crystal, space group, method, remark, result
BaSr4Mg4, "I4/mmm, tetragonal", SevenNet-l3i5 (machine-learned potential), doubtful: it relaxed to a cell whose proportions differ from the given one's by over 8%, volume per atom 39.5 Å^3/atom
TiRuNi3Si3, Amm2, r2SCAN meta-GGA, -, N(E) within ~0.2 eV of EF 0.479 states/eV per atom
MgCd3Ta2Pd18, "I4mm, tetragonal", r2SCAN meta-GGA, -, formation energy per atom -0.43 eV/atom
BaFeO2H, "P4/mmm, tetragonal", MACE-MPA-0 (machine-learned potential), -, Hill shear modulus 64.40 GPa; Young's modulus (Voigt–Reuss–Hill average) 163.4 GPa; elastic stiffness c11 185.9 GPa; elastic stiffness c12 102.1 GPa; elastic stiffness c13 75.59 GPa; elastic stiffness c33 182.0 GPa